Calculated properties

Q: What does r²SCAN give for intermetallic TiIrCuAl [#216]?
A: The 11 component of the elastic stiffness tensor in Voigt notation is 234 GPa, the 12 component of the elastic stiffness tensor in Voigt notation is 177 GPa and the 44 component of the elastic stiffness tensor in Voigt notation is 108 GPa.

Q: What does r²SCAN+rVV10 give for AcS (actinium sulfide) [#225]?
A: The DOS at the Fermi level (SOC included) is 0.54 per eV per atom.

Task: estimate the r²SCAN result for perovskite SrSnO3 [#62].
Answer: shear modulus μ 85.6 GPa, Young's modulus 218 GPa, Poisson's ratio σ 0.28, mass per unit volume 6.37 g/cm^3, bulk modulus B 162 GPa and universal elastic anisotropy (AU) 0.04
When it is measured, the density is 6.434 g/cm³ (perovskite, from unit-cell volume).

Q: What does r²SCAN give for AgAlSeS [#9]?
A: The 44 component of the elastic stiffness tensor in Voigt notation is 24.4 GPa, the 55 component of the elastic stiffness tensor in Voigt notation is 23.8 GPa, the 66 component of the elastic stiffness tensor in Voigt notation is 14.5 GPa, the 15 component of the elastic stiffness tensor in Voigt notation is -4.8 GPa, the 25 component of the elastic stiffness tensor in Voigt notation is 0.9 GPa and the 35 component of the elastic stiffness tensor in Voigt notation is -2.9 GPa.

Q: What does r²SCAN give for intermetallic Y3Pd7Au2 [#166]?
A: The closest Pd–Pd contact distance is 2.66 Å, the minimum palladium–gold bond distance d_min is 2.77 Å, the minimum yttrium–palladium bond distance d_min is 3.04 Å and the minimum yttrium–gold bond distance d_min is 3.11 Å.

Q: What does r²SCAN+U+rVV10 give for CsCrPuCl6 (cesium chromium plutonium chloride) [#5]?
A: The energy separation to the next valence band of the same spin is 0.08 eV.

Task: estimate the r²SCAN+rVV10 result for C9H12N4O3 [#2].
Answer: conduction-band effective mass 14° off the ac-plane normal 8.3 m_0, electron effective mass at 14° from the c axis 15 m_0 and effective mass of conduction electrons along a direction inclined 8° to the reciprocal lattice vector a* 30 m_0

Task: estimate the r²SCAN+rVV10 result for Y4AsPTe2 [#10] (remark: metallic, and in good metals electrons carry most of the heat).
Answer: bulk/shear modulus ratio 1.55, longitudinal sound velocity 5.01 km/s, speed of sound (transverse waves) 2.95 km/s, vm 3.27 km/s, θD 327 K and κL,min 0.69 W/(m K)

Q: What does r²SCAN give for Zr4SnC2S [#187]?
A: The reflectance at a wavelength of 450 nm is 45 %, the reflectance at a wavelength of 550 nm is 47 %, the reflectance at a wavelength of 633 nm is 51 % and the reflectance at a wavelength of 650 nm is 52 %.

Task: estimate the r²SCAN+U+rVV10 result for K4MnBr6 (potassium manganese bromide) [#167].
Answer: largest magnetic moment from the spin density integrated over an atomic sphere 4.58 Bohr magnetons, splitting between spin-up and spin-down bands averaged over the top 1 eV of filled states 0.006 eV, mean spin splitting ⟨ΔEs⟩ of the empty bands (lowest 1 eV) 0.004 eV and stabilization energy of the best altermagnetic state over the best competing magnetic state -0.1 meV per magnetic atom

Task: estimate the r²SCAN+rVV10 result for Cs2AgICl6 [#139].
Answer: effective mass of electrons 0.13 m_0

Q: What does r²SCAN give for Mn2WSi [Fm-3m]?
A: The bulk modulus K is 300 GPa.

Q: What does r²SCAN give for Pb5Zr4TiO15 (lead zirconium titanium oxide) [#1]?
A: The hole effective mass mh* at 12° from the (100) normal is 0.68 m_0, the hole effective mass mh* at 9° from [010] is 1.3 m_0 and the hole effective mass at 18 degrees from the direction perpendicular to the ab plane is 1.7 m_0.

Task: estimate the r²SCAN result for intermetallic SrAgGaAl2 [#44].
Answer: interband ε2 at 3 eV 14 and interband ε2 at 5 eV 4.8

Task: estimate the r²SCAN result for intermetallic CaPtAl6 [#123].
Answer: shear modulus μ 42.5 GPa, Young's modulus 109 GPa, Poisson's ratio σ 0.29, mass per unit volume 4.26 g/cm^3, bulk modulus B 85.1 GPa and universal elastic anisotropy (AU) 0.34

Task: estimate the r²SCAN+U result for Mg2VO4 [I41/amd].
Answer: number of electrons in occupied 3d states per V atom 3.0, vanadium 3d band centre (filled states only, valence band top at zero) -4.30 eV, number of electrons in occupied 2p states per O atom 5.2 and oxygen 2p band centre (filled states only, valence band top at zero) -4.49 eV